Simulation summary

BLYP gives NiAl7 (space group P-6m2) (+2.25% biaxial strain in the (0001) plane) a calculated band gap of 0.00 eV.